Simulation summary

## a-InGaZnO (In:Ga:Zn = 3:2:1), In atom (neighbours O at 2.11, 2.14, 2.15, 2.16 and 2.18 Å; nearest metal Zn at 3.08 Å; 2.1 Å from the defect) at an O vacancy (charge +1; the missing O was bonded to 2 In and 1 Ga; nearest metals In at 1.8 Å, In at 2.1 Å, Ga at 2.3 Å, In at 3.0 Å and Ga at 3.4 Å)
HSE06 on r2SCAN geometries results
remark: not checked against measurements; a learned potential made the glass; it may ionize in a larger cell; this method's Ga and In couplings were 30 to 70% too small in two measured radicals; the isotropic part lacks core polarization; this form is never the stable one in HSE06
¹¹⁵In isotropic hyperfine coupling constant: 245 MHz
¹¹⁵In hyperfine interaction along the principal axis of weakest coupling: 228 MHz
¹¹⁵In hyperfine coupling tensor principal component (intermediate in magnitude): 231 MHz
largest-magnitude eigenvalue of the In-115 hyperfine matrix: 276 MHz

## In-Zn-O in the amorphous phase (In:Zn at. ratio 1:1), In atom (neighbours O at 2.12, 2.13, 2.20 and 2.21 Å; nearest metal Zn at 3.02 Å; 1.86 Å from the defect) with the most spin in its sphere at an O vacancy (charge +1; the missing O was bonded to 2 In and 1 Zn; nearest metals In at 1.9 Å, In at 2.0 Å, Zn at 2.1 Å, Zn at 3.4 Å and Zn at 3.4 Å)
r2SCAN results
remark: not checked against measurements; a learned potential made the glass; it may ionize in a larger cell; this method's Ga and In couplings were 30 to 70% too small in two measured radicals; the isotropic part lacks core polarization; this form is never the stable one in HSE06
¹¹⁵In isotropic hyperfine coupling constant: 2938 MHz
¹¹⁵In hyperfine interaction along the principal axis of weakest coupling: 2870 MHz
¹¹⁵In hyperfine coupling tensor principal component (intermediate in magnitude): 2872 MHz
largest-magnitude eigenvalue of the In-115 hyperfine matrix: 3073 MHz